Computed values

transition-state theory with Eckart tunneling on ωB97M-V//ωB97X-D3(BJ) gives the gas-phase abstraction Ru(CH2CHCHCH2)(PhEt) + NH2 → Ru(cyclo[C(CH2CH2)CHCHCHCHCH])(CH2CHCHCH2) + NH3 (PhEt: ethylbenzene) (remark: not checked against measurements) a log₁₀ reaction probability per collision (100 °C, high-pressure limit) of -8.4, a log₁₀ reaction probability per collision (200 °C, high-pressure limit) of -7.8, a log₁₀ reaction probability per collision (300 °C, high-pressure limit) of -7.3 and a log₁₀ reaction probability per collision (400 °C, high-pressure limit) of -6.9.

HSE06 on r²SCAN+rVV10 geometries predicts that cation-deficient rocksalt ZnO with 12.5% Al and 6.25% compensating vacancies on the cation sublattice (stress-free, one quasi-random Zn39Al6O48 cell) (remark: the same calculation in r2SCAN+rVV10 missed its lab check) has a total energy relative to the wurtzite structure of 173.5 meV per formula unit.

LAK on r²SCAN geometries gives an O atom (neighbours Zn at 2.05 Å (which has 4 O), In at 2.08 Å (4 O), In at 2.10 Å (6 O), In at 2.17 Å (5 O); 2.25 Å from the defect) at an O vacancy (charge +2; the missing O was bonded to 1 In and 3 Zn; nearest metals Zn at 1.9 Å, Zn at 2.4 Å, Zn at 2.4 Å, In at 2.6 Å and Zn at 3.1 Å) in amorphous In-Ga-Zn oxide (In:Ga:Zn = 2:1:2) (remark: such values missed their lab check; a learned potential made the glass) a nuclear quadrupole coupling constant C_Q of ¹⁷O of 2.17 MHz and an EFG asymmetry parameter η of 0.66.

HSE06//r²SCAN+rVV10 gives the reaction HF(g) → HF(surface, split or whole) on tetragonal SrTiO3(001) (SrO termination), clean at the outset, carrying 5.0 adsorbed HF per nm² (1.21 nm² cell) (remark: not checked against measurements; a rebuilt layer, which a real surface needn't reach) an average ΔE of reaction over the coverage range from zero to the present coverage of -1.86 eV and a mean ΔE_rxn from 2.5 nm⁻² up to this coverage of -1.65 eV.